Formula & Symmetry & Case & Method & Calculated band gap Eg [eV] \\
\hline
In₂SeS & P6₃mc & at 4 GPa & HSE06@PBE & 1.49 \\
K₂ClBr & R3̄m & -1% biaxial strain in the (0001) plane & vdW-DF2 & 4.25 \\